Computed values

Fe2IrPd in #139 | r2SCAN meta-GGA | maximum magnetic moment on an individual atom 3.36 μ_B | net magnetization 0.00 T | Fermi-level spin polarization magnitude 0.0 % | E(lowest non-FM order) − E(FM) -125 meV per magnetic atom
RbPO3 (rubidium polyphosphate) in #20 | HSE06 hybrid DFT | calculated minimum direct band gap 7.11 eV